DFT results

r²SCAN predicts that SrFe2S4 (space group I4/m, No. 87) (at the lattice parameters of BaFe2S4) has a net spin moment of 0.00 μB/atom.
r²SCAN gives WRh2Al (space group I4/mmm) (on the lattice of TaRh2Al) a density of electronic states g(E) within roughly 0.2 eV on either side of the Fermi level of 0.924 states/eV per atom, a mean Fermi velocity ⟨vF⟩ of 2.863 10⁵ m/s, an orientationally averaged unscreened plasma frequency of 4.473 eV, a free-carrier plasma energy in the ab plane of 4.689 eV, a Drude ħω_p (c-axis component) of 4.005 eV and a direction-averaged resistivity scaling figure of merit (ρ0λ) of 8.610 10⁻¹⁶ Ω m².
HSE12 predicts that Zn2LaAs2 (space group P-3m1, No. 164) has a cell volume per atom of 22.1 Å3/atom.
PBEsol gives CaPtSe6 (space group P-1, No. 2) a B0 of 24 GPa.
HSE06 gives Ti6O (space group P-31m, No. 162) (remark: without LO-TO splitting) an ω_max(Γ) of 511 cm-1.
r²SCAN gives YSc2In2N5 (space group R-3m, No. 166) (under biaxial strain of -0.75% in the (0001) plane) (remark: without LO-TO splitting) an ω_max(Γ) of 629 cm-1.
PET-MAD-S 1.6 (machine-learned potential) predicts that Ta2MoN3 (space group R32) has a vt (polycrystal) of 3.557 km/s and a Debye temperature from elastic wave velocities of 535.6 K.
MACE-MPA-0 (machine-learned potential) gives Au2GeSb (space group R3m) a Hill shear modulus of 7.56 GPa, a VRH-averaged elastic modulus E of 21.92 GPa, an elastic modulus C11 of 72.27 GPa, an elastic modulus C12 of 65.45 GPa, an elastic modulus C13 of 69.09 GPa and an elastic modulus C33 of 108.9 GPa.